First-principles data

Within PET-OMat-S (machine-learned potential), ZnCa$_{2}$Ge in Fm-3m is found to have a bulk modulus B of 37 GPa. Al$_{2}$Co$_{2}$AuFeTi$_{2}$ in P-4m2 was studied in PBEsol (remark: not the ground state), where its bulk modulus B equals 185 GPa.